| Formula | Symmetry | Case | Method | Remark | Result |
|---|---|---|---|---|---|
| a-SiO2 | - | one CO2 molecule | transition-state theory on PBE0-D3(BJ) on r2SCAN+rVV10 geometries | not checked against measurements; a learned potential made the glass; may hold only below about 10^4 Pa; uncertain by an order of magnitude or more; a real film may be far more permeable | dilute-gas permeability at 25 °C (log10 of the value in mol/(m s Pa), median of 5 cells) -29.4 |
| reaction of the F⁻ anion with the silicon nitride model compound Si(NH2)2F-NHSiH3 to break the Si–N bond under aqueous conditions | - | no further explicit waters, etchant at 1 mol/L, associative path | ωB97M-V/SMD//B3LYP-D4 | this method missed its lab check; with so few waters the separated reactants lie too high, so the etchant seems too reactive; ωB97M-V's Si-N barriers are far below those from measured etch rates | ΔG‡ component at 25 °C from the electronic energy in vacuum 128.3 kJ mol⁻¹; continuum solvation contribution to the Gibbs energy of activation at 25 °C 15.0 kJ mol⁻¹; ZPE correction to the activation free energy at 25 °C -11.3 kJ mol⁻¹; thermal enthalpy contribution to the Gibbs free energy of activation at 25 °C 1.9 kJ mol⁻¹; ΔG‡ − ΔH‡ at 25 °C (entropic term, −TΔS‡) -6.9 kJ mol⁻¹ |
| process e⁻ + W(OH)4 → W(OH)3⁻ + OH (DEA, gas phase) | - | - | ωB97M-V//ωB97X-D3(BJ) | not checked against measurements | 0 K thermochemical threshold energy 3.61 eV |
| Ta(HF)(NH) adsorbed on N-terminated ε-TaN(10-11) | - | - | rev-vdW-DF2 | some starts fell apart, so it may be short-lived | nearest surface N distance from adsorbate Ta 2.02 Å; shortest adsorbate-surface Ta-Ta bond length 2.66 Å; nearest surface Ta distance from adsorbate N 2.13 Å; Ta–F bond length in the adsorbate 2.63 Å; F–H bond length in the adsorbate 1.01 Å; Ta–N bond length in the adsorbate 2.03 Å |
| gas-phase dissociation SiMeF → SiMe + F | - | - | B2GP-PLYP-D3(BJ)//ωB97X-D3(BJ) | not checked against measurements | D_0 6.26 eV |
| dissociative electron capture by CS to give C + S⁻ in the gas phase | - | - | PBE0-D3(BJ)//ωB97X-D3(BJ) | not checked against measurements | 0 K thermochemical threshold energy 5.14 eV |
| gas-phase dissociation GeCl3(NHMe)⁻ → GeCl2(NHMe) + Cl⁻ | - | - | ωB97M-V//ωB97X-D3(BJ) | not checked against measurements | D(0 K) 1.71 eV |
| clean Cu(111) surface after uptake of 13.7 N atoms/nm² | - | 0.66 nm² cell | r2SCAN+rVV10 | a rebuilt layer, which a real surface needn't reach; from a provisional projection | avg. ICOHP(Cu–Cu) of intact backbonds before modification (lifted surface Cu bound to 2 added N) -0.85 eV; mean ICOHP of unbroken backbonds to Cu after surface modification (lifted surface Cu bound to 2 of the added N atoms) -0.44 eV |
| gaseous TaO(OH)3 | - | name: trihydroxooxotantalum | PBE0-D3(BJ)//ωB97X-D3(BJ) | not checked against measurements | ionisation energy (vertical) 11.41 eV; ionization energy (adiabatic) 9.96 eV |
| non-crystalline In–Ga–Zn oxide with [In]:[Ga]:[Zn] = 3:1:2 | - | O atom (bonded to 3 In and 1 Zn; 2.90 Å from the defect) at interstitial H (charge -1; as a hydroxyl; nearest metals Zn at 2.3 Å, Zn at 2.5 Å, In at 2.8 Å, In at 2.8 Å and Zn at 2.9 Å) | LAK on r2SCAN geometries | such values missed their lab check; a learned potential made the glass; it may ionize in a larger cell; metals trap two of the electrons, and in HSE06 such forms are almost never as stable as charge +1; the sign means little, as η is near 1 | ¹⁷O quadrupolar coupling constant C_Q 2.77 MHz |
| the aqueous reaction H3PO4 + Ti(OH)3(OSi(OH)3) → Ti(OH)3(OP(O)(OH)2) + Si(OH)4 | - | undissociated molecules at 1 mol/L in pure water, no explicit solvent | LC-ωPBE-D3(BJ)/SMD//B3LYP-D4 | checked against only a few measurements | Gibbs free energy change for the reaction at 25 °C -10.1 kJ mol⁻¹ |
| monoclinic (P21/c) ZrO2 with Ga on 6.25% of the cation sites and compensating vacancies on 1.56% of the O sites | - | clamped to the polar phase's (111) plane at +1% biaxial strain, in its own lowest orientation, one quasi-random Zr30Ga2O63 cell | r2SCAN+rVV10 | not checked against measurements | direction-averaged clamped-strain static permittivity 22.1; static ε_zz at fixed strain, z along the film normal, the long axis at about 55° and the twofold axis at about 55° to z, and z within the obtuse angle 23.1; mean high-frequency relative permittivity 5.00; minimum principal value of the static relative permittivity tensor at fixed strain 20.8; intermediate principal value of the clamped static dielectric tensor 21.5; largest principal static dielectric constant at fixed strain 24.0 |
| diamond cubic Si | Fd-3m | Pt on Si's site next to interstitial C, charge -1, spin 1/2, about Cs symmetry, nucleus: Si with 4 Si at 2.30 to 2.36 Å, 3.36 Å from the atom with the most spin, mean of 2 alike | HSE06 | - | local spin population from Voronoi analysis 0.027 electrons; spin-up minus spin-down s occupation in the atom's PAW sphere 0.003 electrons; PAW-sphere p spin population of the atom 0.010 electrons; atomic d spin population ρ_d (PAW sphere) 0.001 electrons |
| reaction Mo(s) + MoO2I2(g) → MoI2(s) + MoO2(s) | - | - | r2SCAN+rVV10//rev-vdW-DF2 | this method missed its lab check, putting depositions too far uphill | ΔE_rxn (electronic) -3.13 eV; free energy of reaction, ΔG_r, at 200 °C and a partial pressure of 1 bar for each gas -1.92 eV; free energy of reaction, ΔG_r, at 300 °C and a partial pressure of 1 bar for each gas -1.68 eV; free energy of reaction, ΔG_r, at 400 °C and a partial pressure of 1 bar for each gas -1.45 eV |
| alpha-As2Te3 | No. 12 | Zn dopant on an As site, on the 4i site with 6 Te neighbours at a mean 2.88 Å | DD-RSH-CAM + a hydrogenic model with r2SCAN's band mass | spin-orbit coupling matters here, and is left out; this method missed its lab check | ε(1−/0) − E_v 0.00 eV; E_c − ε(1−/0) 0.60 eV |
| Pt(111) with 0.9 O per nm² on its terrace | - | etch step *Pt + *O → PtO(g) (the Pt is an adatom, and takes O from the terrace), 1.07 nm² cell | RPBE//r2SCAN+rVV10 | not checked against measurements; its electronic state is in doubt; the open-shell product is less sure; the product is barely a minimum | desorption energy of the volatile product 1.89 eV |
| Ba3Ga2Al3 | No. 194 | r2SCAN structure | PBEsol + Boltzmann transport with a constant mean free path | the same calculation in r2SCAN missed its lab check | Hall carrier density at 295 K from the absolute value of the average Hall coefficient 0.694 ×10²² cm⁻³; μ_H/λ at 295 K (mean free path λ in nm) 3.07 cm2/V·s |
| W(110) with one W atom 2.2 Å below the surface replaced by In | - | - | RPBE on rescaled rev-vdW-DF2 geometries | the same calculation in rev-vdW-DF2 missed its lab check on pure metals | E_form(In_W) with respect to InH3(g) − 3/2 H2(g) and solid W 0.50 eV; solute segregation energy (zero at the corresponding site 4.4 Å deep, negative where this site is more stable) 0.17 eV |
| bare TiC(100) versus amorphous HfO2 with 6.7 OH per nm² | - | initial uptake of MoO2Cl2 with no inhibitor, precursor at 10 Pa | transition-state theory on rev-vdW-DF2//r2SCAN+rVV10 (no better than guessing on published processes) | this method missed its lab check on sticking probabilities; first steps on ideal surfaces, not a film's selectivity; one patch of a glass that a learned potential made; the limits are for a further step that takes 1 s or no time; this approach missed its lab check on selectivity; uptake on TiC(100) may be too high | log₁₀ of uptake rate on TiC(100) over HfO2 (lower limit, 550 °C) -3.9; upper-bound log10 uptake-rate ratio TiC(100)/HfO2 at 550 °C 0.4 |
| Si–Ge bond cleavage in Si(GeH3)(OH)2-GeH3 (a cluster model of SiGe) by H2F3⁻ in aqueous solution | - | 3 further explicit waters, etchant at 1 mol/L, associative path | LC-ωPBE-D3(BJ)/SMD//B3LYP-D4 | this method missed its lab check; ωB97M-V's barriers for Ge and SiGe are far above those from measured etch rates | maximum Gibbs energy rise from the reactants or any minimum to a later transition state at 25 °C 58.7 kJ mol⁻¹; per-bond log10 TST rate (rate in s⁻¹) for 1 M etchant at T = 25 °C 2.5 |
| a-InGaZnO4 (cooling rate 3 K/ps) | - | O atom (bonded to 1 In, 1 Ga and 1 Zn; 2.74 Å from the defect) at interstitial H (charge +1; as a hydroxyl; nearest metals In at 2.6 Å, Zn at 2.6 Å, In at 2.6 Å, Ga at 2.7 Å and Zn at 2.9 Å) | r2SCAN | such values missed their lab check; a learned potential made the glass; includes a lasting rearrangement of the glass | ¹⁷O quadrupolar coupling constant C_Q 4.98 MHz; electric-field-gradient (EFG) asymmetry η 0.59 |
| an O vacancy in amorphous In-Ga-Zn oxide (In:Ga:Zn = 2:3:1) | - | 174-atom sample no. 8 | DD-PBE0 | a learned potential made the glass; not checked against measurements; corrected for the glass's own relaxation | +2/0 transition level depth below the conduction band edge, from the global-minimum site of each charge state 0.31 eV |
| In-site Ti with added H close to the a-HfO2/a-In2O3 interface | - | 3.0 Å into the amorphous In2O3 from interface 1 | r2SCAN | one site in one model; the glass itself may hold the carrier; the same calculation in HSE06 missed its lab check | +4/+2 CTL referenced to the VBM of amorphous In2O3 0.45 eV |
| product complex of the gas-phase reaction Hf(CH3)2Cp2 + Si(NH2)4 → Hf(NHSi(NH2)3)(CH3)2Cp + CpH | - | singlet; second reactant: a molecular model of an amino group; surface modeled: silicon nitride | PBE0-D3(BJ)//ωB97X-D3(BJ) | not checked against measurements | 298 K enthalpy referenced to the isolated reactants 18.3 kJ mol⁻¹ |